Calculated properties

compound & case & functional & remark & result \\
\hline
Ge(100)-(2×1) with one SH and one H on each dimer, all SH on the same side of the dimer row & etch step (*Ge)2(*GeH)Ge(SH) + HF(g) + H2O(g) → (*Ge)2(*GeH)GeF + H2O(g) + H2S(g) (HF replacing SH, with H2O as the proton's relay), site Ge starting with bonds to S at 2.26 Å and to Ge at 2.45, 2.46, 2.50 Å, 1.28 nm² cell & RPBE//r2SCAN+rVV10 & not checked against measurements & initial-state coadsorption energy E$_{coads}$ for both molecules (negative values indicate binding) -0.39 eV; ΔE (separated reactants → separated products) 0.03 eV; ΔE (separated reactants → separated products, best site) -0.04 eV; E(adsorbed products) − E(separated reactants) 0.67 eV; total desorption energy of both gaseous products -0.64 eV \\
low-cristobalite SiO$_{2}$(101) with 4.9 NH$_{2}$ per square nanometre & etch step (*O)3SiF + HF(g) + NH3(g) → (*O)2SiF2 + *OH + NH3(g) (HF breaking the Si-O back bond, with NH3 as the proton's relay), computational cell spanning 1.63 nm² in the surface plane & HSE06-D3(BJ)//r2SCAN+rVV10 with a ωB97M-V cluster correction & not checked against measurements; the surface is metastable, as it has a lower form & E(slab with both reactants co-adsorbed) − E(slab) − ΣE(isolated molecules) -1.09 eV; ΔE$_{rxn}$ with reactants and products at infinite separation 0.09 eV; final-state energy relative to the separated reactants (products still adsorbed) -0.26 eV \\